Sr4Ba (space group R-3m) by DFT-r2SCAN -> unit-cell edge length a 6.884 Å, c lattice constant 20.98 Å, crystal density 2.822 g/cm3, average distance from each atom to its closest neighbor 4.181 Å
Zn2CdMgBa2Se6 (space group C2/m) by DFT-r2SCAN -> unit-cell edge length a 14.05 Å, lattice constant b 4.154 Å, c lattice constant 10.69 Å, crystal density 5.412 g/cm3, average distance from each atom to its closest neighbor 2.654 Å, conventional unit cell angle β 91.86 deg
Al5C3N (space group P6_3mc), uniaxially strained by -0.5% along [11-20] by DFT-r2SCAN -> unit-cell edge length a 3.289 Å, c lattice constant 21.70 Å, crystal density 3.032 g/cm3, average distance from each atom to its closest neighbor 1.921 Å, shortest C–X distance (X in the first shell) 1.887 Å, largest C–ligand distance in the first coordination shell 2.185 Å [lab value: unstrained Al5C3N (E9_4, P63mc): a = 3.285, c = 21.65 Å; unstrained Al5C3N (P63mc): density 3.039 g/cm³ (X-ray density, X-ray diffraction)]
Co2Sc3Mg (space group P4/mmm) by DFT-r2SCAN -> unit-cell edge length a 3.177 Å, crystal density 4.172 g/cm3, average distance from each atom to its closest neighbor 2.777 Å, average bond length from Co to its 8 closest atoms 2.725 Å